Calculated properties

Compound; Case; Theory; Remark; Ground-state QTAIM charge of Co [e]; Atoms-in-molecules (AIM) charge on Co with the core vacancy present and its charge counted [e]; Ground-state μ_spin(Co) [μ_B]; Local spin moment m_s(Co) with the core hole present [μ_B]
adsorbate-free Co (0001) facet; "surface Co atom (bonded to 9 Co, and to 2 C of the adsorbate; 0.1 Å above the adsorbate-free surface's top heavy atom; one of 2 alike) beside intact adsorbed Pt(MeCp)Me3, coverage 1.19 per nm²"; r2SCAN on r2SCAN+rVV10 geometries; at best metastable, as a reacted form is lower; 0.09; -0.01; 1.71; 0.45